orthorhombic EuCrGeO5 in No. 55, 151Eu Mössbauer spectrum by r2SCAN => isomer shift against EuF3 (Eu) -1.7 mm/s
tetragonal EuZnSbF in No. 129, 151Eu Mössbauer spectrum by r2SCAN => isomer shift against EuF3 (Eu) -13.5 mm/s, quadrupole coupling (Eu) 8.93 mm/s, field gradient Vzz (Eu) 7.10 ×10²¹ V/m², field gradient's asymmetry (Eu) 0.01
monoclinic EuHfSi2O7 in No. 5, 151Eu Mössbauer spectrum by r2SCAN => isomer shift against EuF3 (Eu) -12.9 mm/s, quadrupole coupling (Eu) 34.33 mm/s, field gradient Vzz (Eu) 27.3 ×10²¹ V/m², field gradient's asymmetry (Eu) 0.65
orthorhombic EuCuIn4 in No. 63, 151Eu Mössbauer spectrum by r2SCAN => isomer shift against EuF3 (Eu) -10.6 mm/s, quadrupole coupling (Eu) 6.96 mm/s, field gradient Vzz (Eu) 5.54 ×10²¹ V/m², field gradient's asymmetry (Eu) 0.33
orthorhombic Eu2Rh5B4 in No. 69, 151Eu Mössbauer spectrum by r2SCAN => isomer shift against EuF3 (Eu) -6.0 mm/s, quadrupole coupling (Eu) -21.38 mm/s, field gradient Vzz (Eu) -17.0 ×10²¹ V/m², field gradient's asymmetry (Eu) 0.90
tetragonal EuInN in No. 129, 151Eu Mössbauer spectrum by r2SCAN => isomer shift against EuF3 (Eu) -6.7 mm/s
Eu6IO12 in R-3, 151Eu Mössbauer spectrum by r2SCAN => isomer shift against EuF3 (Eu) -1.0 mm/s
EuYbHg2Bi4 in I4mm, 151Eu Mössbauer spectrum by r²SCAN+rVV10 => isomer shift against EuF3 (Eu) -10.4 mm/s, quadrupole coupling (Eu) 2.90 mm/s, field gradient Vzz (Eu) 2.31 ×10²¹ V/m², field gradient's asymmetry (Eu) 0.04
monoclinic EuYGe2O7 in No. 5, 151Eu Mössbauer spectrum by r2SCAN => isomer shift against EuF3 (Eu) 1.8 mm/s
orthorhombic EuSn in No. 63, 151Eu Mössbauer spectrum by r2SCAN => isomer shift against EuF3 (Eu) -9.9 mm/s, quadrupole coupling (Eu) -4.06 mm/s, field gradient Vzz (Eu) -3.23 ×10²¹ V/m², field gradient's asymmetry (Eu) 0.08
orthorhombic Eu(NH3)2(BH4)2 in No. 60, 151Eu Mössbauer spectrum by r²SCAN+rVV10 => isomer shift against EuF3 (Eu) -13.6 mm/s, quadrupole coupling (Eu) -17.44 mm/s, field gradient Vzz (Eu) -13.9 ×10²¹ V/m², field gradient's asymmetry (Eu) 0.43
cubic Eu3HgO in No. 221, 151Eu Mössbauer spectrum by r²SCAN+rVV10 => isomer shift against EuF3 (Eu) -7.4 mm/s, quadrupole coupling (Eu) -26.95 mm/s, field gradient Vzz (Eu) -21.4 ×10²¹ V/m², field gradient's asymmetry (Eu) 0.00